Simulation summary

Crystal; Symmetry; Case; Theory; Remark; Surface energy per unit area [J/m²]; experiment
Ga₄S₄Sn (1 0 0) surface; Pa-3; -; DFT (r2SCAN); -; 0.65; -
Al₂GaNi₅ (2 2 1) surface; Cmmm; NM calculation; DFT (r2SCAN); -; 1.84; -
RuW7S16; Cm; (001) surface; r2SCAN+rVV10; -; 0.19; -
Hf5NiPb3; P63/mcm; (21-30) surface, no spin; r2SCAN+rVV10; -; 1.59; -
Ti4ZnAl11; P4mm; (001) surface; DFT (r2SCAN); -; 1.65; -
CrP2Se6; R3; (0001) surface; r2SCAN+rVV10; -; 0.14; -
RbC8; Fddd; (001) surface, another cut; DFT (r2SCAN); -; 0.24; -
ω-Zr; P6/mmm; (11-22) surface; DFT (r2SCAN); -; 1.81; Zr (α (hcp), P63/mmc): mean surface energy = 1.9 J/m²
Al₇La₂Mg (1 1 2) surface; P-4m2; -; r2SCAN+rVV10; -; 0.95; -
CdGa₄SSb₄ (11-20) surface; R3m; -; r2SCAN+rVV10; -; 0.64; -
CuO₁₁V₄ (1 0 0) surface; Cm; -; r2SCAN+U+rVV10; may be polar; 0.80; -
CaCo2Si2; I4/mmm; (001) surface, no spin; r2SCAN+rVV10; -; 1.62; -
Ta5Mo4Fe; R-3m; (0001) surface; DFT (r2SCAN); -; 3.21; -
HoNi4Zn8; I4/mmm; (310) surface, no spin; DFT (r2SCAN); -; 1.55; -
F₄₀GaMg₈Sb₇ (2 1 0) surface; P1; -; DFT (r2SCAN); -; 0.36; -
As₂Mg (1 1 0) surface; I4₁22; -; DFT (r2SCAN); -; 0.62; -